Simulation summary

| compound | symmetry | system | functional | remark | result |
|---|---|---|---|---|---|
| product complex of the gas-phase abstraction Co(tmeda)Cl2 + O → Co(CH3N(CH2)CH2CH2N(CH3)CH3)Cl2 + OH | - | quartet; tmeda: tetramethylethylenediamine | ωB97X-D3(BJ) | - | r(C–H) of the scissile bond 3.58 angstrom; Mayer bond index of the C-H bond that the reaction cleaves 0.00; O–H distance (bond formed in the reaction) 0.96 angstrom; O-H Mayer bond order (bond formed by the reaction) 0.98 |
| Nb impurity diffusion in bulk bcc-Mo | - | - | RPBE | the same calculation in r2SCAN missed its lab check | Q = E_f + Em (E_f = 0 if no defect must form) 3.98 eV |
| non-crystalline Ga-Zn oxide of metal composition Ga:Zn = 2:1 | - | O atom (bonded to 2 Ga and 1 Zn; 2.78 Å from the defect) at an O vacancy holding one H (charge +1; as H on metal; the missing O was bonded to 2 Ga and 1 Zn; nearest metals Ga at 1.8 Å, Zn at 2.1 Å, Ga at 2.7 Å, Ga at 3.6 Å and Ga at 3.6 Å) | HSE06 on r²SCAN geometries | such values missed their lab check; a learned potential made the glass | nuclear quadrupole coupling constant C_Q of ¹⁷O 5.71 MHz |
| F on O's site in amorphous In-Ga-Zn oxide (In:Ga:Zn = 5:1:6) | - | mean over sites | HSE06 (relaxed in HSE06) + transition-state theory with r²SCAN prefactors | a learned potential made the glass; not checked against measurements; a lower hop is often missed; one hop doesn't show how mobile it is | log10 of the lowest-barrier hop rate per second, charge +1, F moving to another site, at 100 °C -10.9; log10 of the lowest-barrier hop rate per second, charge +1, F moving to another site, at 250 °C -4.1; log10 of the lowest-barrier hop rate per second, charge +1, F moving to another site, at 400 °C -0.4 |
| wurtzite zinc oxide | P6₃mc, no. 186 | Ni substituting for Zn (Ni(Zn)), charge 0, spin 1, about Cs symmetry, nucleus: O with 4 Zn at 1.97 to 1.98 Å, 3.18 Å from the atom with the most spin | DFT-HSE06 | rough, as it's sensitive to the k-mesh | smallest-magnitude principal value of the ¹⁷O hyperfine tensor 0.24 MHz; principal component of A(¹⁷O) with the second-largest magnitude 0.25 MHz; largest-magnitude principal value of the ¹⁷O hyperfine tensor -1.00 MHz; core correction A1c to the ¹⁷O Fermi-contact hyperfine coupling 0.07 MHz |
| near-interfacial P_Ge defect with H incorporated in GeO₂-on-Ge(001) | - | 3.6 Å deep in Ge, measured from interface 1 | HISS | one site in one model; shallow levels aren't counted | single stable charge state over the full range of EF in the Ge gap 0.00 e |
| wurtzite gallium nitride | - | Sc–Fe complex (Sc(Ga)–Fe(Ga)), charge +1, spin 2, about C1 symmetry, nucleus: Ga with 4 N at 1.93 to 1.99 Å, 3.19 Å from the atom with the most spin | PBEsol on HSE06 geometries | the isotropic part lacks core polarization | A_iso(⁶⁹Ga) 15.9 MHz; anisotropic part (A∥ − a_iso)/2 of the ⁶⁹Ga hyperfine interaction 1.86 MHz |
| Br-covered Si(100)-p(2×1) with all dimers doubly occupied (one Br per dimer Si) | - | surface Si atom (bonded to 3 Si, and to C of the adsorbate; 2.0 Å below the adsorbate-free surface's top heavy atom) beside reacted AlMe3 (split into C2H6AlBr (with Br from the slab, with no bond to the surface) and CH3 (on Si)), surface coverage 0.85 nm⁻² | PBEsol ΔSCF on r²SCAN+rVV10 geometries | its lab check passed, but had no case like this; other products may be lower | binding energy Eb of the silicon 2p3/2 level with respect to the vacuum level of the surface without adsorbates (calibrated to one measured line) 104.91 eV; ΔEB(Si 2p3/2) relative to the substrate line 0.16 eV |
| monoclinic HfO2 | P21/c | Al on Hf's site next to Zr on Hf's site, charge 0, spin 1/2, about C1 symmetry, nucleus: Zr with 7 O at 2.05 to 2.42 Å, part of the defect, 4.75 Å from the atom with the most spin | r²SCAN on HSE06 geometries | a lower, rearranged state exists; the isotropic part is numerically unsure by about 3 MHz; the isotropic part lacks core polarization; in a test radical the isotropic part was over 25% off the all-electron value | isotropic ⁹¹Zr HFCC 0.16 MHz |
| reaction Ru(C2H5)Cp(CO)2* → Ru(C2H5)Cp(CO)* + CO* on Ru(0001) precovered with 5.0 C2H5 per nm² | - | surface cell area 1.59 nm² | harmonic transition-state theory on r²SCAN+rVV10//rev-vdW-DF2 | the same calculation in rev-vdW-DF2 missed its lab check on clean surfaces' barriers; the layer rearranges into a higher form than its reference, and a lower one may exist; the search may have missed a lower arrangement of the layer; any barrier to entering the layer is left out; may be too fast, as any rise to the separated fragments isn't counted | log10 of the reactive sticking probability at 300 °C, assuming no blocking by the layer -0.1 |
| N_O in amorphous In-Ga-Zn-O (In:Ga:Zn = 2:2:1) | - | charge +1, as N bonded to an O, with O bonded to Ga at 1.82 Å, and N bonded to Ga at 1.95 Å, Ga at 2.10 Å, In at 2.14 Å | DFT-r2SCAN | a learned potential made the glass | oxygen–nitrogen bond length 1.468 angstrom; ω_max of the defect (harmonic, host fixed) 900 cm⁻¹; atoms-in-molecules (AIM) charge on that oxygen atom -0.84 e; atoms-in-molecules (AIM) charge on that nitrogen atom -0.90 e |
| amorphous In-Ga-Zn oxide (In:Ga:Zn = 2:1:3) | - | Zn atom (bonded to 4 O; 3.17 Å from the defect) at an O vacancy holding one H (charge -1; as H on metal; the missing O was bonded to 1 In and 3 Zn; nearest metals Zn at 2.0 Å, Zn at 2.2 Å, In at 2.2 Å, Zn at 2.4 Å and Zn at 3.2 Å) | HSE06 on r²SCAN geometries | such values missed their lab check; a learned potential made the glass; it may ionize in a larger cell; metals trap two of the electrons, and in HSE06 such forms are almost never as stable as charge +1 | QCC C_Q for Zn-67 17.1 MHz |
| non-crystalline In-Ga oxide of metal composition In:Ga = 1:2 | - | Ga atom (bonded to 4 O; 3.67 Å from the defect) at interstitial H (charge -1; as H on metal; nearest metals Ga at 1.5 Å, In at 2.7 Å, Ga at 2.8 Å, Ga at 3.5 Å and Ga at 3.6 Å) | LAK on r²SCAN geometries | such values missed their lab check; a learned potential made the glass; usually not the lowest form at this charge; includes a lasting rearrangement of the glass | ⁷¹Ga quadrupolar coupling constant C_Q -14.4 MHz |
| AbA–BcB–CaC–BcB–CaC–BcB-stacked 6-layer WSe₂ slab | - | bottom-up stacking notation, uppercase anions | r²SCAN+rVV10 | - | lattice constant a (taken from the isolated layer and kept fixed) 3.303 angstrom; dipole potential step (upper vacuum relative to lower vacuum) -49.0 mV; vertical 2D polarization (up is positive) -0.434 pC/m |
| single Cs atom on free-standing 1H-MoS₂ monolayer with a double O_S substitution at one S column | - | adsorption site, 81-atom periodic sheet | r²SCAN+rVV10 | the spin state depends on the k-mesh | highest occupied molecular orbital (HOMO) energy with respect to the vacuum on the atom's side of the sheet -3.54 eV; lowest unoccupied molecular orbital (LUMO) energy with respect to the vacuum on the atom's side of the sheet -3.46 eV |
| the fourth transition state in the aqueous cleavage of the Si-N bond of Si(NH2)2(OH)-NHSiH3 (a cluster model of silicon nitride) by HF | - | 4 further explicit waters, etchant at 1 mol/L, associative path; at this point: Si-N breaks | B3LYP-D4/C-PCM | - | silicon–nitrogen separation along the bond to the leaving group 2.775 angstrom; modulus of the imaginary frequency ωi 68 cm⁻¹ |
| AlP:Be (F-43m, N_Be = 7.6×10²⁰ cm⁻³, 3.12% of Al sites) | - | periodic dopants in charge state q = 0, undoped lattice parameters from r2SCAN, w/o SOC | DFT-r2SCAN | not checked against measurements | hole–dopant scattering potential (rms matrix element × cell volume) for states 0.57 Å⁻¹ apart and 0.15 eV from the band edge 29 eV Å³ |
| amorphous Al₂O₃ with 7.2 OH groups/nm² | - | N atom (bonded to 2 C and Zr, and to Al of the surface) of intact adsorbed ZrCp(NMe2)3, surface coverage 0.45 nm⁻² | r²SCAN on r²SCAN+rVV10 geometries | one small patch, and a learned potential made the glass; the surface is metastable, as it has a lower form; at best metastable, as a reacted form is lower; a bond of the surface opens | net Bader charge of the nitrogen atom in the ground state -1.39 e; net Bader charge of the core-ionized nitrogen atom, core-hole charge included -1.26 e; change in adsorbate Bader electron population from the ground state to the core-hole state (overestimates electron transfer) 0.12 |
| reactant complex of the gas-phase abstraction Ru(C2H5)Cp(CO)2 + Cl → Ru(CH3CH)Cp(CO)2 + HCl | - | spin doublet | r²SCAN-D4//ωB97X-D3(BJ) | not checked against measurements | 298 K enthalpy referenced to the isolated reactants -105.2 kJ/mol |
| low-cristobalite SiO₂(101) (single-silanol coverage: 4.9 nm⁻²) | - | band of the bend of SeH bonded to Hf (mixed with the torsion of OH bonded to Si; one mode per cell) at the reacting site after the step O-HfCl3* + H2Se → O-HfCl2(SeH)* + HCl (earlier: HfCl4 binds at O-H and loses Cl as HCl), cell area 1.6 nm² | HSE06-D3(BJ) | such values missed their lab check in r2SCAN+rVV10; the product may have lower forms; less sure, as it couples to atoms that were held | ω_harm 561 cm⁻¹ |
| monoclinic zirconia | P2₁/c, no. 14 | La substituting for Zr (La(Zr)), total magnetic moment 3 μB for q = +2 and 2 μB for q = +1 | DFT-HSE06 | the same atoms are lower as another defect | configuration-coordinate difference ΔQ between the q = +2 and q = +1 equilibrium geometries 2.56 amu^½ Å; max. atomic displacement, +2/+1 0.16 angstrom |
| palladium silicide | P6̄2m, no. 189 | Ru substituting for Si (Ru(Si)), lowest-energy inequivalent site, rich limits bounded by the elemental phases or spontaneous vacancy formation, competing compounds not considered | DFT-r2SCAN | not checked against measurements | defect formation energy of dissolved Ru, Pd-rich chemical potentials, bulk Ru reference 1.26 eV; defect formation energy of dissolved Ru, Si-rich chemical potentials, bulk Ru reference 3.33 eV |
| reaction Hf(MeCp)2* → Hf(MeCp)* + (MeCp)* on Si-terminated HfSi(210) (axes b < c < a) | - | - | rev-vdW-DF2 | this method puts whole depositions too far uphill | reaction energy E_rxn, non-interacting separate adsorbates -0.14 eV |
| non-crystalline In-Zn oxide of metal composition In:Zn = 1:3 | - | Zn atom (bonded to 3 O; to 4 O without the defect; 1.80 Å from the defect) at an O vacancy holding one H (charge -1; as H on metal; the missing O was bonded to 3 In and 1 Zn; nearest metals Zn at 1.8 Å, In at 1.9 Å, Zn at 2.0 Å, In at 2.8 Å and In at 3.7 Å) | DFT-r2SCAN | such values missed their lab check; a learned potential made the glass; it may ionize in a larger cell; metals trap two of the electrons, and in HSE06 such forms are almost never as stable as charge +1; includes a lasting rearrangement of the glass | QCC C_Q for Zn-67 19.8 MHz; EFG asymmetry parameter η 0.34 |